r2SCAN+rVV10 run on C13H13FN2O3 (space group P-1) finished: electron effective mass along a direction 2° from [1−10] = 14 m_e
r2SCAN+rVV10 run on Hf2AsS2 (space group R-3m) finished: spectral width of the hyperbolic regime = 0.56 eV, absorptive part ε_2 of the interband dielectric function averaged from 800 to 2500 nm = 7.8
r2SCAN+U run on CuNiCr2O8 (space group C2/m) finished: density = 4.20 g/cm3
r2SCAN run on VMn4Ru (space group C2) finished: density = 7.54 g/cm3
r2SCAN run on Ca2NiPd3Ge4 (space group P-4m2) finished: CIE 1976 lightness = 82, a* value = 1, b* (CIELAB color) = 11, CIELAB chroma C* = 11
r2SCAN run on CuZn3Al12 (space group P4/mmm) finished: plasma energy ħω_p = 10.38 eV, v_F,rms = 13.2 ×10⁵ m/s, λ × ρ_0 = 6.41 ×10⁻¹⁶ Ω m², lowest plasma frequency ω_p = 9.93 eV, largest principal plasma frequency = 10.60 eV, product of resistivity and electron mean free path along the most favourable axis = 6.17 ×10⁻¹⁶ Ω m²
r2SCAN run on Ni3Rh2 (space group R-3m) finished: real dielectric function ε_1(633 nm) = -19, imaginary dielectric function ε_2(633 nm) = 28
HSE06 run on NaAgCuF6 (space group P42nm) finished: calculated band gap = 2.17 eV
r2SCAN run on MgRu5Si4 (space group P4/mmm) finished: plasma energy ħω_p = 5.34 eV, v_F,rms = 6.49 ×10⁵ m/s, λ × ρ_0 = 13.1 ×10⁻¹⁶ Ω m², lowest plasma frequency ω_p = 3.11 eV, largest principal plasma frequency = 6.16 eV, product of resistivity and electron mean free path along the most favourable axis = 10.1 ×10⁻¹⁶ Ω m²
r2SCAN run on ScPtGe (space group P-62m) finished: mean atomic volume = 17.3 Å³ per atom
r2SCAN run on NaLi3Pa2Se6 (space group C2/m) finished: E above hull = 42 meV per atom, E_coh = 4.34 eV atom⁻¹, density = 5.60 g/cm3, formation energy with SOC = -1.529 eV atom⁻¹
r2SCAN+rVV10 run on K2MgSnPo4 (space group I-42m) finished: mean atomic volume = 35.9 Å³ per atom